Q: What does PBEsol give for HfSiO (space group P4/nmm) (remark: doubtful)?
A: The density of states within about 0.2 eV of the Fermi level is 0.164 states/eV per atom.

Q: What does PBE give for HgPbAsBi (space group R3m)?
A: The density of states within about 0.2 eV of the Fermi level is 0.495 states/eV per atom and the mean Fermi velocity is 4.158 10⁵ m/s.

Q: What does LAK give for IrWO4 (space group Cmmm) (at 5 GPa)?
A: The density of states within about 0.2 eV of the Fermi level is 0.220 states/eV per atom.

Q: What does PBE give for Pt4SiGe3 (space group Pm) (at 6 GPa)?
A: The density of states within about 0.2 eV of the Fermi level is 0.248 states/eV per atom.

Task: estimate the PBE result for ZrTaTe4 (space group P-3m1) (+1.5% uniaxial strain along [11-20]).
Answer: density of states within about 0.2 eV of the Fermi level 0.558 states/eV per atom

Task: estimate the r²SCAN+rVV10 result for VBiSe4 (space group Cmmm).
Answer: density of states within about 0.2 eV of the Fermi level 0.645 states/eV per atom, spin polarisation near the Fermi level 34.97 % and largest spin moment on one atom 1.282 μB

Task: estimate the PBE result for Li5Sb (space group R32) (+1.6% biaxial strain in the (0001) plane, other dimensions held).
Answer: density of states within about 0.2 eV of the Fermi level 0.407 states/eV per atom, energy relative to the unstrained cell 1.556 meV/atom and mean in-plane stress, positive in tension 0.889 GPa

Q: What does PBE give for CuFCl (space group F-43m)?
A: The density of states within about 0.2 eV of the Fermi level is 1.420 states/eV per atom, the mean Fermi velocity is 0.799 10⁵ m/s, the spin polarisation near the Fermi level is -99.01 % and the largest spin moment on one atom is 0.566 μB.

Q: What does r²SCAN+rVV10 give for NbSnHfSe6 (space group P3m1)?
A: The density of states within about 0.2 eV of the Fermi level is 0.283 states/eV per atom.

Q: What does WC give for HfSrP2 (space group R-3m) (at 1 GPa)?
A: The density of states within about 0.2 eV of the Fermi level is 0.154 states/eV per atom and the mean Fermi velocity is 6.023 10⁵ m/s.

Task: estimate the PBEsol result for CoFeLi2P2 (space group P-4m2) (+0.5% biaxial strain in the (001) plane) (remark: doubtful: the average over energy may be far from the value at the Fermi level itself, and can even change the other way).
Answer: density of states within about 0.2 eV of the Fermi level 0.240 states/eV per atom

Q: What does PBEsol give for RuO2 (space group P42/mnm) (+2.4% biaxial strain in the (001) plane)?
A: The density of states within about 0.2 eV of the Fermi level is 0.695 states/eV per atom, the energy relative to the unstrained cell is 14.15 meV/atom and the mean in-plane stress, positive in tension is 8.833 GPa.

Q: What does LDA give for SnCuAg2 (space group Pmm2) (-1% biaxial strain in the (001) plane) (remark: doubtful: the k-mesh, or the interpolation on it, may be too coarse)?
A: The density of states within about 0.2 eV of the Fermi level is 0.295 states/eV per atom.

Q: What does PBEsol give for ReWBa2O6 (space group Fm-3m)?
A: The density of states within about 0.2 eV of the Fermi level is 0.334 states/eV per atom.

Q: What does PBE give for an ultrathin sheet of TaHfTe4?
A: The density of states within about 0.2 eV of the Fermi level is 0.494 states/eV per atom.

Q: What does LDA give for Co2SrP2 (space group I4/mmm)?
A: The density of states within about 0.2 eV of the Fermi level is 0.917 states/eV per atom, the spin polarisation near the Fermi level is 6.99 % and the largest spin moment on one atom is 0.086 μB.